Simulation summary

r2SCAN meta-GGA predicts that the CaMg2Rh (010) surface [Pnma, no. 62] has a surface energy per unit area of 0.85 J/m^2.
r2SCAN meta-GGA predicts that the S4Ta3 (0001) surface [P-3m1, no. 164] has a surface energy per unit area of 0.05 J/m^2.
r2SCAN+U gives a neutral O vacancy in alpha-Co2P2O7 [P21/c] a total magnetic moment change ΔM upon vacancy formation of 0.00 Bohr magnetons.
r2SCAN meta-GGA gives NbW4 [C2/m, no. 12] an equilibrium crystal shape (ECS) elongation of 1.01, a flatness of the Wulff polyhedron of 1.01, a Wulff area fraction of the main facet family of 23.1 %, a Wulff-averaged surface energy of 3.39 J/m^2, a ΔEf (5 nm particle) of 0.388 eV per atom and a sphericity of the Wulff shape of 0.95.